Calculations on the neutral point defect V_{Se} (4-fold site) in Co9Se8 (space group I4/mmm) (34-atom cell) with DFT-PBEsol yield a mean outward shift of the defect site's first shell of neighbours of -0.593 Å and a largest shift of a host atom of 0.598 Å.